DFT results

## SrV₂O₅(0 2 1) surface (Pmmn, orthorhombic)
r2SCAN results
surface energy σ: 0.85 J m⁻²